Computed values

DFT (PBEsol) gives a (101)-cut slab of Zr2Ge (approximately 10 Å thick, with Fe on the outermost Ge sites) a computed bandgap energy of 0.00 eV. WC predicts that ZnPb3Si2 (Pn-3m) has a computed bandgap energy of 0.00 eV. DFT (PBEsol) gives Ti2V2Mn(101) surface (I4/mmm, #139) (thickness t = 11.8 Å) a computed bandgap energy of 0.00 eV. HSE06+D3(BJ) gives Ti2PSe2 (R-3m, #166) a computed bandgap energy of 0.00 eV. r2SCAN+SOC predicts that K2NaBi (P63/mmc) has a computed bandgap energy of 0.00 eV. HISS gives InBiS2(010) surface (C2/m, #12) (thickness t = 7.4 Å) a computed bandgap energy of 0.51 eV. DFT (PBEsol) gives LuNiPb (P-62m, #189) a computed bandgap energy of 0.00 eV. hybrid DFT (HSE06) gives RuSeTe(001) surface (P2_13, #198) (thickness t = 12.3 Å) a computed bandgap energy of 1.44 eV.